Computed values

PET-OMAD-S (machine-learned potential) gives Ta2Ru in I4/mmm an elastic stiffness constant C44 of 98.61 GPa, a polycrystalline Poisson's ratio ν (Hill average) of 0.360, a longitudinal acoustic velocity (polycrystalline average) of 4.538 km s⁻¹, a polycrystalline shear wave velocity of 2.119 km s⁻¹ and a θ_D from elastic constants of 280.6 K. HISS gives β-AlCo a density of states within about 0.2 eV of the Fermi energy of 0.177 states/eV per atom and a mean Fermi velocity ⟨v_F⟩ of 3.644 10⁵ m/s. DFT (r2SCAN) predicts that CdBeSi2P4 in I-4, no. 82 (on the lattice of BeZnSi2P4) has a theoretical bandgap energy of 1.47 eV. DFT-PBEsol gives ordered Ta0.5Nb0.5CoSi in P-4m2, no. 115 (+0.75% biaxial strain in the (001) plane) a ΔE vs. the undeformed cell of 1.984 meV per atom and an average of the two in-plane principal stresses (tension taken as positive) of 2.934 GPa.